Calculated properties

Calculations on GaN (P42/mnm) (at 600 K) with DFT-r2SCAN yield a 50% thermal conductivity accumulation frequency of 82 cm^-1 and a 90% thermal conductivity accumulation frequency of 209 cm^-1. With r2SCAN+rVV10, we obtain for Cs2CdTe2 (Ibam) (calculated at 300 K) a 50% thermal conductivity accumulation frequency of 22 cm^-1 and a 90% thermal conductivity accumulation frequency of 57 cm^-1. With DFT-r2SCAN, we obtain for SrCaIn4O8 (R3m) (calculated at 600 K) a 50% thermal conductivity accumulation frequency of 48 cm^-1 and a 90% thermal conductivity accumulation frequency of 146 cm^-1. Calculations on La3O3S (R-3) (calculated at 600 K) with DFT-r2SCAN yield a 50% thermal conductivity accumulation frequency of 51 cm^-1 and a 90% thermal conductivity accumulation frequency of 103 cm^-1. Calculations on DyBi2O4Br (P4/mmm) (calculated at 600 K) with DFT-r2SCAN yield a 50% thermal conductivity accumulation frequency of 57 cm^-1 and a 90% thermal conductivity accumulation frequency of 313 cm^-1. Calculations on Y2ZrS5 (Pnma) (at 600 K) with DFT-r2SCAN yield a 50% thermal conductivity accumulation frequency of 50 cm^-1 and a 90% thermal conductivity accumulation frequency of 144 cm^-1. With r2SCAN+U, we obtain for InCrSbO6 (P42nm) (calculated at 600 K) a 50% thermal conductivity accumulation frequency of 79 cm^-1 and a 90% thermal conductivity accumulation frequency of 194 cm^-1. Calculations on MgGaAlTe3Se (P1) (calculated at 300 K) with r2SCAN+rVV10 yield a 50% thermal conductivity accumulation frequency of 34 cm^-1 and a 90% thermal conductivity accumulation frequency of 73 cm^-1. Calculations on stannite Cu2CdSiTe4 (calculated at 600 K) with r2SCAN+rVV10 yield a 50% thermal conductivity accumulation frequency of 28 cm^-1 and a 90% thermal conductivity accumulation frequency of 74 cm^-1. With r2SCAN+rVV10, we obtain for Ba3In2P4 (Pnnm) (calculated at 600 K) a 50% thermal conductivity accumulation frequency of 38 cm^-1 and a 90% thermal conductivity accumulation frequency of 90 cm^-1. With DFT-r2SCAN, we obtain for Ba3SrSb2O9 (P-1) (calculated at 300 K) a 50% thermal conductivity accumulation frequency of 56 cm^-1 and a 90% thermal conductivity accumulation frequency of 417 cm^-1. Calculations on BiSbTe2S (R3m) (calculated at 300 K) with r2SCAN+rVV10 yield a 50% thermal conductivity accumulation frequency of 29 cm^-1 and a 90% thermal conductivity accumulation frequency of 109 cm^-1. With r2SCAN+U, we obtain for K4Fe2O5 (P21/c) (at 300 K) a 50% thermal conductivity accumulation frequency of 48 cm^-1 and a 90% thermal conductivity accumulation frequency of 184 cm^-1. Calculations on MgMnSe2 (P-4m2) (calculated at 300 K) with r2SCAN+rVV10 yield a 50% thermal conductivity accumulation frequency of 39 cm^-1 and a 90% thermal conductivity accumulation frequency of 86 cm^-1. With DFT-r2SCAN, we obtain for ZrGe2O6 (P-31m) (calculated at 600 K) a 50% thermal conductivity accumulation frequency of 104 cm^-1 and a 90% thermal conductivity accumulation frequency of 307 cm^-1. Calculations on Ca2Pd3O8 (C2/m) (calculated at 600 K) with DFT-r2SCAN yield a 50% thermal conductivity accumulation frequency of 76 cm^-1 and a 90% thermal conductivity accumulation frequency of 193 cm^-1.